Calculated properties

Compound & Symmetry & Functional & Remark & HSE06 minimum direct gap deformation potential dE_g^dir/d ln V [eV] \\
\hline
cesium silver bromide (CsAgBr$_{2}$) & Cmcm & HSE06 under pressure (with r2SCAN+rVV10's cells and pressures) & - & -1.46 \\
ordered Cs$_{2}$Mg$_{0.5}$Cd$_{0.5}$Se$_{2}$ & I222 & HSE06 under pressure (with r2SCAN+rVV10's cells and pressures) & - & -3.75 \\
Sr3CaSiI4 & C2/m & HSE06 under pressure (with r2SCAN+rVV10's cells and pressures) & - & 3.27 \\
thallium lead iodide (Tl$_{6}$PbI$_{10}$) & P$\bar{3}$1c & HSE06 under pressure (with r2SCAN+rVV10's cells and pressures) & - & 3.51 \\
thallium tin iodide (Tl$_{6}$SnI$_{10}$) & P$\bar{3}$1c & HSE06 under pressure (with r2SCAN's cells and pressures) & - & 3.28 \\
Sr$_{4}$SiI$_{4}$ & C2/m & HSE06 under pressure (with r2SCAN+rVV10's cells and pressures) & - & 3.43 \\
potassium thallium actinium selenide (K$_{2}$TlAc$_{3}$Se$_{6}$) & C2/m & HSE06 under pressure (with r2SCAN+rVV10's cells and pressures) & - & 4.48 \\
CsCuCl2 & P3221 & HSE06 under pressure (with r2SCAN+rVV10's cells and pressures) & - & -1.49 \\
cesium cadmium selenide (Cs$_{2}$CdSe$_{2}$) & Ibam & HSE06 under pressure (with r2SCAN+rVV10's cells and pressures) & - & -3.38 \\
Pr$_{4}$N$_{2}$Se$_{3}$ & C2/c & HSE06 under pressure (with r2SCAN's cells and pressures) & 4f levels left out & 1.57 \\